Within r2SCAN meta-GGA, B2 RuSc (space group Pm-3m) (remark: not checked against measurements) is found to have a share of the Fermi surface area (open sheets) of 90 % and a share of the Fermi surface area (closed hole pockets) of 10 %.